First-principles data

* rhombohedral Cu3S3SeV [#160]: HSE06 computed least direct gap 2.28 eV, computed band gap with spin-orbit coupling 1.90 eV
* tetragonal CaK8Te6 [#121]: r2SCAN+rVV10 permittivity at 633 nm (ε1) 3.3, permittivity at 633 nm (ε2) 0.08
* WC-type tantalum nitride: r2SCAN computed band gap with spin-orbit coupling 0.00 eV [experiment: TaN (ε, hexagonal B35): band gap 0 eV (a metal, no gap)]
* tetragonal ErZn12 [#139]: r2SCAN plasma frequency 5.94 eV, rms Fermi velocity 10.9 ×10⁵ m/s, resistivity times mean free path 15.8 ×10⁻¹⁶ Ω m², lowest plasma frequency 5.21 eV, highest plasma frequency 7.19 eV, resistivity times mean free path along best axis 11.1 ×10⁻¹⁶ Ω m²
* orthorhombic Ca4N2Se [#63]: r2SCAN shifted to the HSE06 gap refractive index at long wavelengths 2.38, electronic permittivity 5.66, refractive index at 589 nm 2.70, birefringence at long wavelengths 0.045, birefringence at 589 nm 0.016, onset of direct absorption at 1 per μm 1.98 eV
* monoclinic CrMg2O6W [#14]: r2SCAN+U bulk over shear modulus 2.04, longitudinal sound speed 7.23 km/s, transverse sound speed 3.93 km/s, mean sound speed 4.39 km/s, Debye temperature 605 K, minimum lattice thermal conductivity 1.8 W/(m K)
* monoclinic Ir5RhTi6 [#12]: r2SCAN volume 14.8 Å³/atom
* Ta4GeC2As [P-6m2]: r2SCAN bulk modulus 231 GPa
* cubic Bi12Ir4Sr [#204]: r2SCAN+rVV10 states at Fermi level with spin-orbit coupling 0.29 per eV per atom
* triclinic CK5O3Se3Tl [#2]: r2SCAN+SOC valence spin splitting 0.00 meV, valence spin splitting coefficient α 0.00 eV Å, conduction spin splitting 0.00 meV, conduction spin splitting coefficient α 0.00 eV Å
* rhombohedral Fe6Pd12Zn [#148]: r2SCAN magnetisation 0.99 T, spin polarisation at Fermi level -54 %
* triclinic C14H15BrN2O [#2]: r2SCAN+rVV10 hole mass (at 10° from [1−10]) 13 m_e, hole mass (at 25° from the normal to the bc plane) 28 m_e, hole mass (at 11° from c) 40 m_e